DFT results

Formula & System & Method & Remark & Electronic dielectric constant along a & Optical dielectric constant along the b axis & ε$_{∞}$ along c \\
\hline
rutile TiO2 with 1 B for Ti and 1 Ta for Ti in 16 formula units & lowest arrangement found, stress-free, space group P1, the ideal rutile cell's axes a ≤ b & PBEsol on r²SCAN+rVV10 geometries & this method missed its lab check; the rutile cell can't hold a distortion that may lower it & 6.71 & 6.78 & 7.88 \\